Computed values

- PZT 50/50 in Cm, V_O⁰ (next to 1 Ti and 1 Zr), 30-atom supercell, referenced to the pure elements: PBEsol formation energy 5.03 eV
- δ-Pd2Al3 in P-3m1, neutral Al vacancy (11-fold site), 30-atom cell, Pd-rich: MACE-MPA-0 (machine-learned potential) formation energy 0.82 eV
- TaNbRu6 in P4/mmm, neutral Ta vacancy, 32-atom cell, from the pure elements: SevenNet-0 (machine-learned potential) formation energy 3.69 eV
- Ga4ScAlAs6 in Cm, V_As⁰ (site 4 of 6), 36-atom supercell, referenced to the pure elements: SevenNet-0 (machine-learned potential) formation energy 2.19 eV
- HfMo2 in Fd-3m, V_Mo⁰, Hf-rich case, periodic cell with 24 atoms: PBE (remark: doubtful: it includes the strain energy of another functional's geometry) formation energy 2.56 eV
- GaAl2N3 in P-3m1, Al_N⁰ (next to 6 Al), 24-atom supercell, referenced to the pure elements: PBEsol formation energy 14.38 eV
- GeSi4 in C2, neutral Si interstitial, 30-atom cell, Ge-rich: PBEsol formation energy 3.36 eV
- Al3PAs2 in C222, neutral As vacancy (site 2 of 3), 24-atom cell, from the pure elements: PBE formation energy 3.87 eV
- In2AlP2As in P3m1, V_As⁰, 24-atom supercell, referenced to the pure elements: PBE (remark: doubtful) formation energy 2.00 eV
- AuCdSb in F-43m, Cd_i⁰, 24-atom supercell, referenced to the pure elements: PET-MAD-S 1.6 (machine-learned potential) formation energy 1.63 eV
- orthorhombic iron(II) disulfide, S_Fe⁰, (001) biaxial strain ε = +2%, 24-atom cell, Fe-rich limit: SevenNet-0 (machine-learned potential) formation energy 4.43 eV
- Ge3Si in P3m1, Li_i⁰, Ge-rich case, periodic cell with 36 atoms: r2SCAN formation energy 0.21 eV
- aluminum antimonide, Al_Sb⁰ in a sheet, Al-rich case, periodic cell with 36 atoms: PET-OMAD-S (machine-learned potential) formation energy 0.79 eV
- W2SeTe3 in Pm, neutral H interstitial, 24-atom cell, from the pure elements: r2SCAN+D3(BJ) formation energy 0.72 eV
- TaMoC2 in P-6m2, V_Mo⁰, 36-atom supercell, referenced to the pure elements: PET-OMAD-S (machine-learned potential) formation energy 6.38 eV
- SnSi7Ge8 in P1, V_Si⁰ (site 1 of 7), 32-atom supercell, referenced to the pure elements: PET-OMat-S (machine-learned potential) formation energy 2.25 eV